- HfSiO4 (hafnium silicate) (space group I41/amd), C on the Hf site (C_Hf): DD-RSH-CAM distance from the C atom to its nearest neighbour, O (charge +4) 1.27 Å, displacement of the C atom from the lattice site (charge +4) 1.51 Å, distance from the C atom to its nearest neighbour, O (charge +2) 1.27 Å, displacement of the C atom from the lattice site (charge +2) 1.47 Å, distance from the C atom to its nearest neighbour, O (charge +1) 1.26 Å, displacement of the C atom from the lattice site (charge +1) 1.48 Å
- tetragonal perovskite barium titanate, C on the O site (C_O), substitutional on Wyckoff letter c (multiplicity 2), titanium coordination number 2, mean neighbour distance 1.99 Å: DFT-r2SCAN (remark: the perfect host is probably unstable at 0 K) distance from the C atom to its nearest neighbour, O (charge +6) 1.29 Å, displacement of the C atom from the lattice site (charge +6) 2.50 Å